DFT results

Formula, Symmetry, Case, Theory, Remark, vF (Fermi-surface average) [×10⁵ m/s]
CsCl-type LaAg, -, r2SCAN-relaxed structure, r2SCAN+SOC, the lattice has imaginary phonons at 295 K in one or more functionals, 6.34
B2 Pd5, "C2/c, monoclinic", "r²SCAN geometry, b < c < a setting", DFT (PBEsol), -, 5.11
SrCu, P63/mmc, r2SCAN structure, r2SCAN+SOC, "without dispersion, so weakly bound layers or chains may lie too far apart", 6.31
Heusler Ni2ZrGa, -, r2SCAN-relaxed structure, r2SCAN+SOC, the lattice has imaginary phonons at 295 K in one or more functionals, 3.64
Cd1 Li2 Sn1, "Fm-3m, cubic", r2SCAN-relaxed structure, DFT (PBEsol), the lattice has imaginary phonons at 295 K in one or more functionals, 10.5
B3 Cr5, "I4/mcm, tetragonal", r2SCAN-relaxed structure, DFT (PBEsol), -, 3.18
Al2 Sn2 Sr3, "Immm, orthorhombic", "r²SCAN geometry, a < b < c setting", LAK, -, 4.94
LaIrGe3, I4mm, r2SCAN structure, DFT (PBEsol), -, 5.97
cubic perovskite SrNbO3, -, r2SCAN-relaxed structure, LAK, -, 6.80
Ba2 Na1 O1, "Cmme, orthorhombic", "crystal structure from r2SCAN, cell edges a, c, b in order of increasing length", HSE06 hybrid DFT, "without dispersion, so weakly bound layers or chains may lie too far apart", 5.21
Nb5Cu4Si4, I4/m, r2SCAN structure, HSE06 hybrid DFT, -, 4.44
Re1 Si1 Ta1, "Ima2, orthorhombic", "r2SCAN-relaxed structure, c < a < b", r2SCAN meta-GGA, -, 3.12
IrCuAl2, Cmme, "r2SCAN structure, axes a < c < b", LAK, -, 5.83
Cs1 Hg2, "Imma, orthorhombic", "r²SCAN geometry, a < b < c setting", r2SCAN meta-GGA, -, 4.49
C49 TiSi2, Cmcm, "r2SCAN structure, axes a < c < b", HSE06 hybrid DFT, -, 5.95
Bi1 O4 Re1, "Cmcm, orthorhombic", "crystal structure from r2SCAN, cell edges a, c, b in order of increasing length", DFT (PBEsol), -, 6.46
B2 Mo2 Os1, "Pnnm, orthorhombic", "r2SCAN-relaxed structure, c < a < b", LAK, -, 3.74
In1 Lu2 Ni2, "P4/mbm, tetragonal", r2SCAN-relaxed structure, DFT (PBEsol), -, 4.63
Ni3Sb, Pmmn, "r2SCAN structure, axes a < c < b", DFT (PBEsol), -, 4.20
Cu1 Ti2, "I4/mmm, tetragonal", r2SCAN-relaxed structure, HSE06 hybrid DFT, -, 5.53
B2 Rh6 Sn5, "P-62m, hexagonal", r2SCAN-relaxed structure, r2SCAN meta-GGA, -, 5.77
LaAg2Si2, I4/mmm, r2SCAN structure, DFT (PBEsol), -, 7.30
Cu1 Ge1 Ti1, "Pnma, orthorhombic", "after r2SCAN structural relaxation, unit cell with b < a < c", r2SCAN+SOC, -, 2.52
diniobium carbide (Nb2C), "P-3m1, trigonal", r2SCAN-relaxed structure, LAK, the lattice has imaginary phonons at 295 K in one or more functionals, 5.38